beta-Ga2O3 (C2/m), In on Ga's site next to interstitial Ga, in its lowest form at each charge by DFT-r2SCAN (remark: not checked against measurements) => trap level Et − Ev (3+/+) 2.65 eV, pressure coefficient of the (+3/+1) transition level relative to the valence band maximum 31 meV/GPa, pressure derivative of the (+3/+1) level depth below the conduction-band minimum 14 meV/GPa
β-Si3N4, Li(Si) by DD-RSH-CAM (remark: the carriers may be the host's own; a charge may not be stable) => trap level Et − Ev (3+/+) 0.69 eV, trap depth Ec − Et (3+/+) 6.19 eV, trap level Et − Ev (+/0) 1.15 eV, trap depth Ec − Et (+/0) 5.72 eV
interstitial Ru in amorphous SrTiO3, averaged over the lowest-energy site in each cell by PBEsol on r2SCAN geometries (remark: not checked against measurements; a learned potential made the glass; this method may prefer other sites) => trap level Et − Ev (4+/3+) 0.87 eV, trap level Et − Ev (3+/2+) 1.37 eV, trap level Et − Ev (2+/+) 1.48 eV
intralayer interstitial Nb in free-standing monolayer WS2 (2H phase) by dielectric-dependent range-separated hybrid r2SCAN (remark: the same atoms are lower as another defect; such values missed their lab check) => trap level Et − Ev (+/0) 0.73 eV, trap depth Ec − Et (+/0) 2.20 eV, CTL (+1/0) w.r.t. vacuum -5.70 eV, trap level Et − Ev (0/-) 1.70 eV, trap depth Ec − Et (0/-) 1.23 eV, CTL (0/-1) w.r.t. vacuum -4.73 eV
cristobalite-like GeSe2 (I-42d, no. 122), B(Se) by r2SCAN+rVV10 with HSE06 band edges (remark: a charge may not be stable) => trap level Et − Ev (-/2-) 1.76 eV, trap depth Ec − Et (-/2-) 0.61 eV, trap level Et − Ev (2-/3-) 1.99 eV, trap depth Ec − Et (2-/3-) 0.38 eV
zircon-type HfSiO4, Fe(Hf), spin-polarized, total moment 7 μB at charge state +1 and 6 μB at charge state 0, not the lowest-energy structure but a metastable one at charge state +1 by DD-r2SCAN (remark: the spin is unsure) => trap level Et − Ev (+/0) 1.01 eV, trap depth Ec − Et (+/0) 7.57 eV
Si2CN4 (Aea2, no. 41), Fe(Si) by r2SCAN with HSE06 band edges (remark: less sure for a partly filled d or f shell; the host's gap may be too narrow; this method missed its lab check) => trap level Et − Ev (+/0) 0.69 eV, trap depth Ec − Et (+/0) 5.08 eV, trap level Et − Ev (0/-) 1.42 eV, trap depth Ec − Et (0/-) 4.35 eV, trap level Et − Ev (-/2-) 4.19 eV, trap depth Ec − Et (-/2-) 1.58 eV
Al7ScN8 (Cm, no. 8), Ar(i), ordered alloy by r2SCAN with HSE06 band edges (remark: the carriers may be the host's own; a lower state may be missing; the guest may have taken a host atom's site; an unsure finite-size correction; the host's gap may be too narrow; not converged with the cell's size) => trap level Et − Ev (3+/2+) 1.27 eV, trap depth Ec − Et (3+/2+) 4.07 eV